First-principles data

With PBEsol ΔSCF on r2SCAN+rVV10 geometries, we obtain for a Hf atom (in Cl3Hf; bonded to 3 Cl, and to 3 O of the surface) of the adsorbed product of the step O-H* + HfCl4 → O-HfCl3* + HCl on hydroxylated monoclinic HfO2(001), with 7.6 bridging OH per nm² (coverage 0.95 per nm²) (remark: its lab check passed, but had no case like this; the product may have lower forms; less sure for a transition metal in a compound) a Hf 4f7/2 core-level shift with respect to the substrate line of 0.50 eV.